Computed values

Compound, Symmetry, Theory, ρλ product along the least favorable axis [×10⁻¹⁶ Ω m²]
tetragonal Al12 Mg1 Zn3, P4/mmm, r2SCAN, 7.82
tetragonal Ag2 Sn2 Sr1, P4/nmm, r2SCAN, 21.1
monoclinic S3 Si2 Te1 Y6, C2/m, r2SCAN, 40.2
orthorhombic Ca3 Cu6 P5, Pmmn, r2SCAN, 54.6